| formula | symmetry | case | functional | remark | V/N [Å³/atom] |
|---|---|---|---|---|---|
| Pb$_{3}$SnTi$_{2}$O$_{9}$ | P$\bar{3}$m1, No. 164 | - | DFT-PBE | - | 13.1 |
| Mg$_{2}$TiGeO$_{6}$ | R3, No. 146 | +1% uniaxial strain along [0001] | rigid-ion Morse (force field) | - | 10.3 |
| LiVF$_{5}$ | C2/c, No. 15 | no spin | DFT-PBEsol | doubtful | 12.6 |
| NaCl-type SrTe | - | - | LAK | - | 39.1 |
| CaSrMn2O6 | P4/mmm | - | DFT-PBE | not the ground state | 11.0 |
| Mg$_{3}$SeTe$_{2}$ | Imm2, No. 44 | - | DFT-PBEsol | - | 30.8 |
| ordered Mg$_{0.25}$Cd$_{0.5}$Hg$_{0.25}$Te | Pm, No. 6 | -2.25% uniaxial strain along [010] | DFT-PBEsol | - | 33.8 |
| ordered Cd$_{0.8}$Hg$_{0.2}$Se | I$\bar{4}$m2, No. 119 | - | DFT-PBEsol | - | 28.4 |
| TiTa$_{2}$W$_{3}$ | P2/m, No. 10 | -1.2% biaxial strain in the (100) plane | PET-MAD-S 1.6 (machine-learned potential) | - | 16.4 |
| ordered Hf$_{0.5}$Ti$_{0.5}$Si$_{0.5}$Ge$_{0.5}$ | Pm, No. 6 | -2% biaxial strain in the (001) plane | MACE-MPA-0 (machine-learned potential) | - | 16.2 |
| ScB$_{3}$P$_{4}$ | R3m, No. 160 | at 3 GPa | PET-OMat-S (machine-learned potential) | - | 13.6 |
| HgAg$_{3}$ | Pm$\bar{3}$m, No. 221 | - | DFT-PBE | - | 18.9 |